Relaxed structures from a DFT study of In on Si's site next to interstitial Ni in Si (Fd-3m)

They can include metastable forms, forms that only their symmetry keeps from distorting, and reference structures, such as a clean host or a free molecule. Many lattices were held, and may come from another functional. Learned potentials proposed many of the starting structures, and made any amorphous part.

A supercell with the defect (1 In, 1 Ni and 215 Si atoms, charge +1), relaxed in r2SCAN:
217
Lattice="16.3327 0 0 0 0 16.3327 0 -16.3327 0" pbc="T T T"
In 6.134 -15.645 0.464
Si 3.44 -12.975 0.641
Si 8.803 -2.004 0.64
Si 0.661 -15.663 0.669
Si 11.573 -15.648 0.681
Si 8.904 -12.873 0.685
Si 14.294 -12.931 0.684
Si 0.695 -10.228 0.679
Si 6.129 -10.204 0.681
Si 11.593 -10.184 0.683
Si 3.399 -7.494 0.678
Si 8.846 -7.483 0.684
Si 14.289 -7.488 0.68
Si 0.654 -4.79 0.679
Si 6.114 -4.783 0.669
Si 11.55 -4.75 0.679
Si 3.353 -2.091 0.67
Si 14.283 -2.046 0.678
Si 10.221 -14.283 2.041
Si 15.653 -14.297 2.043
Si 2.073 -11.599 2.041
Si 7.494 -11.556 2.041
Si 12.934 -11.567 2.042
Si 15.657 -8.859 2.043
Si 4.766 -8.846 2.04
Si 10.21 -8.842 2.042
Si 2.029 -6.141 2.036
Si 7.48 -6.123 2.043
Si 12.918 -6.12 2.043
Si 4.738 -3.442 2.023
Si 10.177 -3.371 2.041
Si 15.637 -3.416 2.036
Si 2.002 -0.706 2.023
Si 12.931 -0.678 2.04
Si 4.668 -14.193 2.248
Si 7.585 -0.776 2.248
Ni 5.499 -16.278 2.848
Si 3.305 -15.677 3.431
Si 14.29 -15.653 3.405
Si 0.699 -12.95 3.401
Si 11.575 -12.926 3.409
Si 3.413 -10.214 3.401
Si 8.851 -10.202 3.409
Si 14.296 -10.214 3.402
Si 0.676 -7.497 3.403
Si 6.124 -7.487 3.405
Si 11.563 -7.481 3.402
Si 3.388 -4.787 3.401
Si 14.281 -4.769 3.403
Si 8.827 -4.745 3.401
Si 0.657 -2.057 3.401
Si 6.1 -2.14 3.43
Si 11.564 -2.031 3.401
Si 8.904 -15.632 3.467
Si 6.146 -12.874 3.467
Si 2.027 -14.285 4.835
Si 7.492 -14.285 4.8
Si 12.939 -14.286 4.767
Si 10.211 -11.566 4.767
Si 15.666 -11.573 4.762
Si 4.772 -11.525 4.809
Si 2.041 -8.854 4.76
Si 7.491 -8.838 4.767
Si 12.932 -8.845 4.763
Si 4.761 -6.131 4.766
Si 10.204 -6.111 4.762
Si 15.645 -6.132 4.76
Si 2.025 -3.419 4.751
Si 7.492 -3.417 4.835
Si 12.923 -3.403 4.76
Si 10.253 -0.672 4.81
Si 15.646 -0.684 4.766
Si 4.763 -0.681 4.867
Si 3.421 -12.919 6.147
Si 8.858 -12.919 6.146
Si 14.301 -12.928 6.123
Si 0.685 -10.211 6.124
Si 11.573 -10.204 6.124
Si 3.4 -7.494 6.123
Si 8.849 -7.476 6.123
Si 14.289 -7.488 6.125
Si 0.67 -4.774 6.123
Si 11.566 -4.759 6.124
Si 3.371 -2.074 6.137
Si 8.858 -2.023 6.147
Si 14.283 -2.044 6.123
Si 0.661 -15.664 6.15
Si 6.139 -15.638 6.178
Si 11.596 -15.639 6.155
Si 6.139 -10.181 6.155
Si 6.113 -4.783 6.15
Si 4.765 -14.279 7.521
Si 10.219 -14.283 7.501
Si 15.647 -14.288 7.497
Si 2.04 -11.564 7.497
Si 7.494 -11.558 7.501
Si 12.938 -11.564 7.482
Si 4.761 -8.837 7.498
Si 10.213 -8.839 7.482
Si 15.652 -8.849 7.485
Si 2.035 -6.134 7.48
Si 7.489 -6.13 7.497
Si 12.928 -6.125 7.485
Si 4.759 -3.413 7.501
Si 10.213 -3.404 7.497
Si 15.643 -3.409 7.48
Si 2.032 -0.686 7.501
Si 7.498 -0.68 7.521
Si 12.94 -0.683 7.498
Si 14.292 -15.652 8.847
Si 14.294 -10.208 8.847
Si 0.678 -7.491 8.847
Si 6.125 -7.485 8.847
Si 11.569 -7.483 8.847
Si 3.39 -4.778 8.848
Si 14.286 -4.766 8.847
Si 0.667 -2.055 8.848
Si 3.398 -15.657 8.855
Si 8.859 -15.643 8.863
Si 0.682 -12.931 8.851
Si 6.134 -12.918 8.863
Si 11.582 -12.921 8.85
Si 3.404 -10.206 8.853
Si 8.856 -10.195 8.85
Si 8.846 -4.763 8.851
Si 6.12 -2.047 8.856
Si 11.571 -2.041 8.853
Si 2.038 -14.293 10.213
Si 7.494 -14.283 10.216
Si 12.946 -14.286 10.201
Si 4.765 -11.563 10.215
Si 10.221 -11.556 10.204
Si 15.655 -11.569 10.211
Si 2.039 -8.85 10.211
Si 7.491 -8.831 10.2
Si 12.932 -8.845 10.207
Si 4.757 -6.141 10.198
Si 10.209 -6.122 10.211
Si 15.648 -6.129 10.206
Si 2.027 -3.417 10.201
Si 7.484 -3.407 10.213
Si 12.927 -3.406 10.211
Si 4.759 -0.685 10.211
Si 10.214 -0.679 10.215
Si 15.636 -0.687 10.198
Si 0.653 -15.656 11.545
Si 11.593 -15.649 11.549
Si 6.128 -10.184 11.549
Si 6.121 -4.791 11.545
Si 6.125 -15.652 11.561
Si 3.406 -12.934 11.571
Si 8.861 -12.916 11.559
Si 14.297 -12.928 11.572
Si 0.682 -10.213 11.571
Si 11.575 -10.202 11.574
Si 3.398 -7.493 11.571
Si 8.849 -7.481 11.572
Si 14.29 -7.488 11.57
Si 0.672 -4.773 11.571
Si 11.564 -4.762 11.571
Si 3.388 -2.056 11.552
Si 8.843 -2.038 11.571
Si 14.284 -2.046 11.571
Si 4.771 -14.298 12.928
Si 10.247 -14.278 12.891
Si 15.652 -14.296 12.93
Si 2.045 -11.576 12.932
Si 12.939 -11.564 12.931
Si 7.499 -11.53 12.891
Si 4.765 -8.85 12.928
Si 15.653 -8.851 12.929
Si 10.213 -8.838 12.931
Si 2.034 -6.135 12.929
Si 7.481 -6.125 12.93
Si 12.926 -6.124 12.929
Si 4.749 -3.445 12.883
Si 10.201 -3.399 12.932
Si 15.642 -3.411 12.929
Si 1.999 -0.696 12.883
Si 7.479 -0.674 12.928
Si 12.927 -0.679 12.928
Si 3.355 -15.679 14.221
Si 8.889 -15.629 14.232
Si 6.148 -12.888 14.232
Si 6.098 -2.089 14.221
Si 14.285 -15.654 14.288
Si 0.686 -12.939 14.292
Si 11.578 -12.923 14.291
Si 3.407 -10.217 14.29
Si 8.854 -10.199 14.291
Si 14.298 -10.208 14.294
Si 0.676 -7.496 14.292
Si 6.123 -7.492 14.288
Si 11.57 -7.479 14.294
Si 3.392 -4.775 14.285
Si 8.838 -4.759 14.292
Si 14.281 -4.768 14.292
Si 0.67 -2.052 14.285
Si 11.56 -2.037 14.29
Si 7.642 -14.135 15.53
Si 4.618 -0.825 15.514
Si 2.044 -14.328 15.639
Si 4.791 -11.573 15.639
Si 4.755 -6.137 15.641
Si 15.639 -6.138 15.649
Si 2.003 -3.441 15.649
Si 7.449 -3.401 15.639
Si 10.205 -0.653 15.639
Si 15.64 -0.69 15.641
Si 12.934 -14.288 15.651
Si 15.658 -11.577 15.653
Si 10.248 -11.529 15.652
Si 2.045 -8.858 15.651
Si 7.49 -8.843 15.651
Si 12.941 -8.836 15.651
Si 10.2 -6.119 15.653
Si 12.919 -3.4 15.651
